Sn2Pd3S2 (space group I213, No. 199), Te substituting for S, on 1 of 8 sublattice sites by BEEF-vdW → density of states within about 0.4 eV of the Fermi level 0.361 states/eV per atom
(110) Ir5CrV4 surface (space group P4/mmm, No. 123), 7.6 Å thick by r²SCAN → density of states within about 0.2 eV of the Fermi level 1.151 states/eV per atom
fcc ruthenium monohydride, Fe substituting for Ru, on 1 of 16 sublattice sites by r²SCAN → density of states within about 0.4 eV of the Fermi level 0.571 states/eV per atom, spin polarisation near the Fermi level -0.30 %, net spin moment of the cell 2.66 μB, largest spin moment on one atom 2.906 μB
Pu2RuOsB8 (space group Amm2) by DFT-LDA (remark: not the ground state) → net magnetic moment 0.73 μB per atom
Sr2AuCu (space group P21/m), (100) surface, 11.5 Å film by HSE → work function 2.94 eV
Al2NiIr2MnZr2 (space group P-4m2, No. 115), neutral Ir vacancy defect (site 2 of 2), 32-atom simulation cell, with respect to the elemental phases by r²SCAN (remark: doubtful: the cells may be in different spin or electronic states, so their differences needn't come from the stated change) → formation energy 1.35 eV
ZnCaBaSb2 (space group Cmc21, No. 36), Bi substituting for Sb (8-fold site), on 1 of 12 sublattice sites by PET-OMat-S (machine-learned potential) → substitution energy 0.43 eV
C54-titanium disilicide, W substituting for Si, on 1 of 24 sublattice sites by r²SCAN+SOC → density of states within about 0.4 eV of the Fermi level 0.394 states/eV per atom
Al3MnZr3Si2 (space group P-62m, No. 189) by GGA-PBEsol → lowest optical phonon at the zone centre (negative if imaginary) 136.3 cm⁻¹
MnAl (space group I41/amd) by AM05 (remark: doubtful: it includes the strain energy of another functional's geometry) → formation energy -0.15 eV per atom [lab value: MnAl (phase not stated): formation enthalpy = -43.4 kJ/mol]
FeMg2O4 (space group Fddd, No. 70) by r²SCAN → lattice constant a 8.311 Å, lattice constant b 8.311 Å, lattice constant c 8.333 Å
SnPb3Te4 (space group Cmmm, No. 65), neutral Te vacancy defect (next to 5 Pb and 1 Sn), 32-atom simulation cell, with respect to the elemental phases by BLYP (remark: doubtful: it includes the strain energy of another functional's geometry) → formation energy 1.74 eV